We ran scalar-relativistic r2SCAN on an isolated neutral V–Hf atom pair (lowest-lying state found, rV(r)/(Z_1Z_2) in atomic units) (remark: not checked against measurements) and found that its ratio of the interatomic potential to the unscreened nuclear Coulomb repulsion at 0.3 Å is 0.116, its ratio of the interatomic potential to the unscreened nuclear Coulomb repulsion at 0.35 Å is 0.0902, its ratio of the interatomic potential to the unscreened nuclear Coulomb repulsion at 0.4 Å is 0.0701, its ratio of the interatomic potential to the unscreened nuclear Coulomb repulsion at 0.45 Å is 0.0547, its ratio of the interatomic potential to the unscreened nuclear Coulomb repulsion at 0.5 Å is 0.0433 and its ratio of the interatomic potential to the unscreened nuclear Coulomb repulsion at 0.6 Å is 0.0281.

We ran scalar-relativistic r2SCAN on an isolated neutral P–Hg atom pair (lowest-lying state found, rV(r)/(Z_1Z_2) in atomic units) (remark: not checked against measurements) and found that its ratio of the interatomic potential to the unscreened nuclear Coulomb repulsion at 1.2 Å is 0.00391, its ratio of the interatomic potential to the unscreened nuclear Coulomb repulsion at 1.3 Å is 0.00275, its ratio of the interatomic potential to the unscreened nuclear Coulomb repulsion at 1.4 Å is 0.00193, its ratio of the interatomic potential to the unscreened nuclear Coulomb repulsion at 1.5 Å is 0.00133, its ratio of the interatomic potential to the unscreened nuclear Coulomb repulsion at 1.6 Å is 0.000906 and its ratio of the interatomic potential to the unscreened nuclear Coulomb repulsion at 1.8 Å is 0.000388.

When an isolated pair of neutral Cl and Bi atoms (lowest electronic state found, the interaction energy over the bare nuclei's repulsion) is calculated with scalar-relativistic r2SCAN (remark: not checked against measurements), the ratio of the interatomic potential to the unscreened nuclear Coulomb repulsion at 0.3 Å is 0.122, the ratio of the interatomic potential to the unscreened nuclear Coulomb repulsion at 0.35 Å is 0.0959, the ratio of the interatomic potential to the unscreened nuclear Coulomb repulsion at 0.4 Å is 0.0763, the ratio of the interatomic potential to the unscreened nuclear Coulomb repulsion at 0.45 Å is 0.0613, the ratio of the interatomic potential to the unscreened nuclear Coulomb repulsion at 0.5 Å is 0.0498 and the ratio of the interatomic potential to the unscreened nuclear Coulomb repulsion at 0.6 Å is 0.0343.

When an isolated pair of neutral Xe and Tl atoms (lowest electronic state found, the interaction energy over the bare nuclei's repulsion) is calculated with scalar-relativistic r2SCAN (remark: not checked against measurements; lacks spin-orbit coupling, which matters here), the ratio of the interatomic potential to the unscreened nuclear Coulomb repulsion at 1.2 Å is 0.00311, the ratio of the interatomic potential to the unscreened nuclear Coulomb repulsion at 1.3 Å is 0.00227, the ratio of the interatomic potential to the unscreened nuclear Coulomb repulsion at 1.4 Å is 0.00167, the ratio of the interatomic potential to the unscreened nuclear Coulomb repulsion at 1.5 Å is 0.00125, the ratio of the interatomic potential to the unscreened nuclear Coulomb repulsion at 1.6 Å is 0.000934 and the ratio of the interatomic potential to the unscreened nuclear Coulomb repulsion at 1.8 Å is 0.000532.

We ran scalar-relativistic r2SCAN on an isolated neutral Si–Zn atom pair (lowest-lying state found, rV(r)/(Z_1Z_2) in atomic units) (remark: not checked against measurements) and found that its ratio of the interatomic potential to the unscreened nuclear Coulomb repulsion at 1.1 Å is 0.00719, its ratio of the interatomic potential to the unscreened nuclear Coulomb repulsion at 1.2 Å is 0.00518, its ratio of the interatomic potential to the unscreened nuclear Coulomb repulsion at 1.3 Å is 0.00370, its ratio of the interatomic potential to the unscreened nuclear Coulomb repulsion at 1.4 Å is 0.00259, its ratio of the interatomic potential to the unscreened nuclear Coulomb repulsion at 1.5 Å is 0.00175 and its ratio of the interatomic potential to the unscreened nuclear Coulomb repulsion at 1.6 Å is 0.00110.

We ran scalar-relativistic r2SCAN on an isolated neutral P–Cd atom pair (lowest-lying state found, rV(r)/(Z_1Z_2) in atomic units) (remark: not checked against measurements) and found that its ratio of the interatomic potential to the unscreened nuclear Coulomb repulsion at 0.25 Å is 0.187, its ratio of the interatomic potential to the unscreened nuclear Coulomb repulsion at 0.3 Å is 0.149, its ratio of the interatomic potential to the unscreened nuclear Coulomb repulsion at 0.35 Å is 0.121, its ratio of the interatomic potential to the unscreened nuclear Coulomb repulsion at 0.4 Å is 0.0970, its ratio of the interatomic potential to the unscreened nuclear Coulomb repulsion at 0.45 Å is 0.0784 and its ratio of the interatomic potential to the unscreened nuclear Coulomb repulsion at 0.5 Å is 0.0642.

When an isolated neutral Mg–Ti atom pair (lowest-lying state found, rV(r)/(Z_1Z_2) in atomic units) is calculated with scalar-relativistic r2SCAN (remark: not checked against measurements; r2SCAN's free Ti atom has a configuration that isn't the lowest in CCSD(T)), the ratio of the interatomic potential to the unscreened nuclear Coulomb repulsion at 0.8 Å is 0.0310, the ratio of the interatomic potential to the unscreened nuclear Coulomb repulsion at 0.9 Å is 0.0240, the ratio of the interatomic potential to the unscreened nuclear Coulomb repulsion at 1 Å is 0.0178, the ratio of the interatomic potential to the unscreened nuclear Coulomb repulsion at 1.1 Å is 0.0129, the ratio of the interatomic potential to the unscreened nuclear Coulomb repulsion at 1.2 Å is 0.00928 and the ratio of the interatomic potential to the unscreened nuclear Coulomb repulsion at 1.3 Å is 0.00680.

When an isolated pair of neutral Cl and Mn atoms (lowest electronic state found, the interaction energy over the bare nuclei's repulsion) is calculated with scalar-relativistic r2SCAN (remark: not checked against measurements), the ratio of the interatomic potential to the unscreened nuclear Coulomb repulsion at 0.2 Å is 0.266, the ratio of the interatomic potential to the unscreened nuclear Coulomb repulsion at 0.25 Å is 0.211, the ratio of the interatomic potential to the unscreened nuclear Coulomb repulsion at 0.3 Å is 0.166, the ratio of the interatomic potential to the unscreened nuclear Coulomb repulsion at 0.35 Å is 0.131, the ratio of the interatomic potential to the unscreened nuclear Coulomb repulsion at 0.4 Å is 0.105 and the ratio of the interatomic potential to the unscreened nuclear Coulomb repulsion at 0.45 Å is 0.0847.

When an isolated neutral V–Y atom pair (lowest-lying state found, rV(r)/(Z_1Z_2) in atomic units) is calculated with scalar-relativistic r2SCAN (remark: not checked against measurements; r2SCAN's free V atom has a configuration that isn't the lowest in CCSD(T)), the ratio of the interatomic potential to the unscreened nuclear Coulomb repulsion at 1.5 Å is 0.00108, the ratio of the interatomic potential to the unscreened nuclear Coulomb repulsion at 1.6 Å is 0.000605, the ratio of the interatomic potential to the unscreened nuclear Coulomb repulsion at 1.8 Å is 0.000109, the ratio of the interatomic potential to the unscreened nuclear Coulomb repulsion at 2 Å is -0.000108 and the ratio of the interatomic potential to the unscreened nuclear Coulomb repulsion at 2.2 Å is -0.000206.

We ran scalar-relativistic r2SCAN on an isolated pair of neutral Se and Re atoms (lowest electronic state found, the interaction energy over the bare nuclei's repulsion) (remark: not checked against measurements; lacks spin-orbit coupling, which matters here) and found that its ratio of the interatomic potential to the unscreened nuclear Coulomb repulsion at 1 Å is 0.00541, its ratio of the interatomic potential to the unscreened nuclear Coulomb repulsion at 1.1 Å is 0.00376, its ratio of the interatomic potential to the unscreened nuclear Coulomb repulsion at 1.2 Å is 0.00260, its ratio of the interatomic potential to the unscreened nuclear Coulomb repulsion at 1.3 Å is 0.00177, its ratio of the interatomic potential to the unscreened nuclear Coulomb repulsion at 1.4 Å is 0.00115 and its ratio of the interatomic potential to the unscreened nuclear Coulomb repulsion at 1.5 Å is 0.000710.

When an isolated neutral Zn–Ga atom pair (lowest-lying state found, rV(r)/(Z_1Z_2) in atomic units) is calculated with scalar-relativistic r2SCAN (remark: not checked against measurements), the ratio of the interatomic potential to the unscreened nuclear Coulomb repulsion at 0.25 Å is 0.179, the ratio of the interatomic potential to the unscreened nuclear Coulomb repulsion at 0.3 Å is 0.140, the ratio of the interatomic potential to the unscreened nuclear Coulomb repulsion at 0.35 Å is 0.110, the ratio of the interatomic potential to the unscreened nuclear Coulomb repulsion at 0.4 Å is 0.0848, the ratio of the interatomic potential to the unscreened nuclear Coulomb repulsion at 0.45 Å is 0.0668 and the ratio of the interatomic potential to the unscreened nuclear Coulomb repulsion at 0.5 Å is 0.0539.

We ran scalar-relativistic r2SCAN on an isolated neutral B–Nb atom pair (lowest-lying state found, rV(r)/(Z_1Z_2) in atomic units) (remark: not checked against measurements) and found that its ratio of the interatomic potential to the unscreened nuclear Coulomb repulsion at 0.4 Å is 0.116, its ratio of the interatomic potential to the unscreened nuclear Coulomb repulsion at 0.45 Å is 0.0944, its ratio of the interatomic potential to the unscreened nuclear Coulomb repulsion at 0.5 Å is 0.0777, its ratio of the interatomic potential to the unscreened nuclear Coulomb repulsion at 0.6 Å is 0.0542, its ratio of the interatomic potential to the unscreened nuclear Coulomb repulsion at 0.7 Å is 0.0380 and its ratio of the interatomic potential to the unscreened nuclear Coulomb repulsion at 0.8 Å is 0.0261.

When an isolated neutral V–Pb atom pair (lowest-lying state found, rV(r)/(Z_1Z_2) in atomic units) is calculated with scalar-relativistic r2SCAN (remark: not checked against measurements; r2SCAN's free V atom has a configuration that isn't the lowest in CCSD(T); lacks spin-orbit coupling, which matters here), the ratio of the interatomic potential to the unscreened nuclear Coulomb repulsion at 1 Å is 0.00700, the ratio of the interatomic potential to the unscreened nuclear Coulomb repulsion at 1.1 Å is 0.00515, the ratio of the interatomic potential to the unscreened nuclear Coulomb repulsion at 1.2 Å is 0.00378, the ratio of the interatomic potential to the unscreened nuclear Coulomb repulsion at 1.3 Å is 0.00272, the ratio of the interatomic potential to the unscreened nuclear Coulomb repulsion at 1.4 Å is 0.00193 and the ratio of the interatomic potential to the unscreened nuclear Coulomb repulsion at 1.5 Å is 0.00136.

We ran scalar-relativistic r2SCAN on an isolated pair of neutral W and Hg atoms (lowest electronic state found, the interaction energy over the bare nuclei's repulsion) (remark: not checked against measurements; lacks spin-orbit coupling, which matters here) and found that its ratio of the interatomic potential to the unscreened nuclear Coulomb repulsion at 1.2 Å is 0.00187, its ratio of the interatomic potential to the unscreened nuclear Coulomb repulsion at 1.3 Å is 0.00133, its ratio of the interatomic potential to the unscreened nuclear Coulomb repulsion at 1.4 Å is 0.000953, its ratio of the interatomic potential to the unscreened nuclear Coulomb repulsion at 1.5 Å is 0.000686, its ratio of the interatomic potential to the unscreened nuclear Coulomb repulsion at 1.6 Å is 0.000490 and its ratio of the interatomic potential to the unscreened nuclear Coulomb repulsion at 1.8 Å is 0.000247.

When an isolated neutral He–Mo atom pair (lowest-lying state found, rV(r)/(Z_1Z_2) in atomic units) is calculated with scalar-relativistic r2SCAN (remark: not checked against measurements), the ratio of the interatomic potential to the unscreened nuclear Coulomb repulsion at 0.7 Å is 0.0428, the ratio of the interatomic potential to the unscreened nuclear Coulomb repulsion at 0.8 Å is 0.0310, the ratio of the interatomic potential to the unscreened nuclear Coulomb repulsion at 0.9 Å is 0.0227, the ratio of the interatomic potential to the unscreened nuclear Coulomb repulsion at 1 Å is 0.0165, the ratio of the interatomic potential to the unscreened nuclear Coulomb repulsion at 1.1 Å is 0.0120 and the ratio of the interatomic potential to the unscreened nuclear Coulomb repulsion at 1.2 Å is 0.00885.

We ran scalar-relativistic r2SCAN on an isolated neutral Ti–Re atom pair (lowest-lying state found, rV(r)/(Z_1Z_2) in atomic units) (remark: not checked against measurements; r2SCAN's free Ti atom has a configuration that isn't the lowest in CCSD(T); lacks spin-orbit coupling, which matters here) and found that its ratio of the interatomic potential to the unscreened nuclear Coulomb repulsion at 1.6 Å is 7.41e-06, its ratio of the interatomic potential to the unscreened nuclear Coulomb repulsion at 1.8 Å is -0.000215 and its ratio of the interatomic potential to the unscreened nuclear Coulomb repulsion at 2 Å is -0.000275.